First-principles data

Compound, Symmetry, System, Functional, Remark, Result
Ba, Fm3̄m, -, WC, -, average DOS within approximately ±0.2 eV of the Fermi level 1.673 states/eV per atom; ⟨vF⟩ 2.343 10⁵ m/s
NbC, F-43m, "(110) surface, 8.5 Å film", r2SCAN, -, average DOS within approximately ±0.2 eV of the Fermi level 0.334 states/eV per atom
(001) Zn₂Sc surface, I4₁/amd, film thickness 11.8 Å, PBE, -, average DOS within approximately ±0.2 eV of the Fermi level 0.772 states/eV per atom
NbW₃Se₂Te₆, Pm, "two-dimensional structure, thickness 1 layer", LDA, -, average DOS within approximately ±0.2 eV of the Fermi level 0.256 states/eV per atom
L12 MnPt3, Pm-3m, "(111) surface, 11.2 Å film", r2SCAN, doubtful, average DOS within approximately ±0.2 eV of the Fermi level 0.728 states/eV per atom
TiPdSi2, Pmn21, "(010) surface, 5.7 Å film", PBEsol, doubtful, average DOS within approximately ±0.2 eV of the Fermi level 0.544 states/eV per atom
(010) ordered W₀.₇₅Mo₀.₂₅ surface, Cmmm, film thickness 4.5 Å, PBE, -, average DOS within approximately ±0.2 eV of the Fermi level 0.942 states/eV per atom
(100) Sn₇La₃ surface, Cmmm, film thickness 6.8 Å, LDA, -, average DOS within approximately ±0.2 eV of the Fermi level 0.666 states/eV per atom
(110) CuNiCo surface, I4mm, film thickness 5.2 Å, PBE, -, average DOS within approximately ±0.2 eV of the Fermi level 1.171 states/eV per atom; spin polarization near EF -75.37 %; max. atomic spin moment ms 1.911 Bohr magnetons
(110) Ga₂RuLi surface, Fm3̄m, film thickness 6.4 Å, PBE, -, average DOS within approximately ±0.2 eV of the Fermi level 0.551 states/eV per atom
(112̄0) PtNi surface, R3̄m, film thickness 8.0 Å, PBE, -, average DOS within approximately ±0.2 eV of the Fermi level 1.630 states/eV per atom; spin polarization near EF -57.54 %; max. atomic spin moment ms 0.912 Bohr magnetons
TaRe, Cmmm, "(100) surface, 7.9 Å film", r2SCAN+SOC, -, average DOS within approximately ±0.2 eV of the Fermi level 0.910 states/eV per atom
monoclinic CuF₂, -, -, PBE, -, average DOS within approximately ±0.2 eV of the Fermi level 0.831 states/eV per atom
(100) ε-InAu₃ surface, -, film thickness 9.4 Å, PBE+D3(BJ), -, average DOS within approximately ±0.2 eV of the Fermi level 0.411 states/eV per atom
ZrS, -, "(110) slab, thickness ≈ 8 Å", LDA, -, average DOS within approximately ±0.2 eV of the Fermi level 0.571 states/eV per atom
TaSi₂, -, "(0001) slab, thickness ≈ 9 Å, W substituted for the outermost Ta", PBE, -, average DOS within approximately ±0.2 eV of the Fermi level 0.590 states/eV per atom
Hf₂Si, -, "(101) slab, thickness ≈ 10 Å, Al substituted for the outermost Si", LDA, -, average DOS within approximately ±0.2 eV of the Fermi level 0.812 states/eV per atom
(0001) Ti₃N₂ surface, R3̄c, film thickness 9.5 Å, PBEsol, -, average DOS within approximately ±0.2 eV of the Fermi level 0.913 states/eV per atom
ZrCrN₂, P4/mmm, -, PBEsol, -, average DOS within approximately ±0.2 eV of the Fermi level 0.354 states/eV per atom; ⟨vF⟩ 5.784 10⁵ m/s; spin polarization near EF 19.84 %; max. atomic spin moment ms 2.423 Bohr magnetons
(010) PtCoSi₂ surface, Pmc2₁, film thickness 17.7 Å, LDA, -, average DOS within approximately ±0.2 eV of the Fermi level 0.303 states/eV per atom
(001) FeSi-type BeAu surface, -, film thickness 4.7 Å, r2SCAN+D3(BJ)-ATM, -, average DOS within approximately ±0.2 eV of the Fermi level 0.359 states/eV per atom
GeSb2Te4, R-3m, "(10-11) surface, 11.3 Å film", r2SCAN, doubtful, average DOS within approximately ±0.2 eV of the Fermi level 0.298 states/eV per atom
Sn₂CuAu, -, "(101̄0) slab, thickness ≈ 7 Å", PBEsol, -, average DOS within approximately ±0.2 eV of the Fermi level 0.526 states/eV per atom
rock-salt HfN, Fm-3m, "(001) surface, 6.8 Å film", PBE, -, average DOS within approximately ±0.2 eV of the Fermi level 0.305 states/eV per atom
ordered Sn₀.₅Ge₀.₅, -, "(100) slab, thickness ≈ 11 Å", PBEsol, doubtful, average DOS within approximately ±0.2 eV of the Fermi level 0.370 states/eV per atom
rutile-type CrO₂, -, -, WC, -, average DOS within approximately ±0.2 eV of the Fermi level 0.222 states/eV per atom; spin polarization near EF 100 %; max. atomic spin moment ms 2.045 Bohr magnetons
MoTi₃N₂, Imm2, -, r2SCAN, -, average DOS within approximately ±0.2 eV of the Fermi level 0.668 states/eV per atom
(112̄0) NbTaCN surface, R3m, film thickness 9.4 Å, PBEsol, -, average DOS within approximately ±0.2 eV of the Fermi level 0.453 states/eV per atom
MnTiBa₂Sb₄, I4̄m2, -, PBE, doubtful, average DOS within approximately ±0.2 eV of the Fermi level 0.523 states/eV per atom; spin polarization near EF -79.74 %; max. atomic spin moment ms 3.619 Bohr magnetons
Sr2CuO4, I4/mmm, "(001) surface, 12.1 Å film", LDA, doubtful, average DOS within approximately ±0.2 eV of the Fermi level 0.393 states/eV per atom
(101̄0) CrMo₃N₄ surface, P3̄m1, film thickness 4.9 Å, r2SCAN, doubtful, average DOS within approximately ±0.2 eV of the Fermi level 0.541 states/eV per atom
(010) Ni₂CoFe₅ surface, Cmm2, film thickness 3.8 Å, PBEsol, -, average DOS within approximately ±0.2 eV of the Fermi level 1.166 states/eV per atom; max. atomic spin moment ms 2.809 Bohr magnetons